DFT results

crystal & space group & functional & result & experimental value \\
\hline
BiAlO$_3$ & R3m & HSE06 & strong-absorption onset (α = 10 μm⁻¹) 4.830 eV; spectral reflectance at 589 nm 14.27 %; optical constant n at 589 nm 2.214; imaginary part of the refractive index at 589 nm 0.000; optical constant n at 193 nm 2.795; imaginary part of the refractive index at 193 nm 1.026 & - \\
sodium hexafluoroaluminate & I4/mmm & HSE06 & a-axis length 6.132 Å; unit cell dimension c 7.727 Å; density 2.400 g/cm^3; avg. NN distance r$_{NN}$ 1.930 Å; minimum first-shell distance around Na 2.045 Å; distance from sodium to the furthest atom in its first coordination sphere 2.310 Å & Na3AlF6 (monoclinic, P21/c): density = 2.9 g/cm³ (293 K) \\